Simulation summary

Crystal	Symmetry	Method	Volume [Å³ per atom]
La₃Mg₃IrPt₂	P6̄2m	r2SCAN	23.3
C16H15NO2S	P-1	r2SCAN+rVV10	9.2
Ba2NiFe10Sn2O22	P-3m1	r2SCAN+U	11.8
RbSrHgBr5	C2/c	r2SCAN+rVV10	37.8
AgCu2F4	C2/c	r2SCAN+U	12.4
CaIn2Te4	I-4	r2SCAN+rVV10	36.3
Cs₂PtAs₂S₆	P3̄	r2SCAN+rVV10	26.3
Mn2GaN	C2/m	r2SCAN	12.0